Calculations on Ag2La [Imma] (relaxed using the r2SCAN functional, a the shortest axis and c the longest) with GGA-PBEsol yield a ballistic conductance per area (across the (001) plane) of 0.487 ×10¹⁵ S/m², a ballistic conductance per area (across the (100) plane) of 0.526 ×10¹⁵ S/m², a ballistic conductance per area (across the (010) plane) of 0.427 ×10¹⁵ S/m², a ballistic conductance per area (across the (110) plane) of 0.514 ×10¹⁵ S/m², a ballistic conductance per area (across the (101) plane) of 0.523 ×10¹⁵ S/m² and a ballistic conductance per area (across the (011) plane) of 0.476 ×10¹⁵ S/m².
With r2SCAN+rVV10, we obtain for Co(0001)-supported Co6 cluster (most stable cluster geometry obtained, surface reaction not included) (remark: this method missed its lab check; a larger cell may hold a lower, longer shape; the reference is hcp Co, though this method puts fcc lower) an energy per atom relative to the bulk metal of 0.58 eV.